Task: estimate the revPBE result for Li2TiMoO6 (P4/mmm) (remark: doubtful: it includes the strain energy of another functional's geometry).
Answer: formation energy -2.15 eV atom⁻¹